Formula; Symmetry; Theory; Remark; Formation energy [eV/atom]
MgZnGe (magnesium zinc germanide); No. 194; optB88-vdW; -; -0.1
Ca2LaPt2PdGa3; Amm2; HSE06 hybrid DFT; -; -0.9
ordered In₀.₅Al₀.₅Se; No. 123; r2SCAN meta-GGA; -; -0.4
Rb₂PdPtO₄ (rubidium palladium platinum oxide); No. 38; DFT (PBEsol); -; -1.0
Ru₃Te₂ (ruthenium telluride); No. 155; DFT-LDA; -; 0.5
Zr3TiS2Se6; C2/m; BEEF-vdW; doubtful: it includes the strain energy of another functional's geometry; -1.3
LaGeBi₂; No. 123; HSE06 hybrid DFT; -; -0.5
intermetallic Nb₅Ru; No. 123; SCAN; doubtful: it includes the strain energy of another functional's geometry; -0.1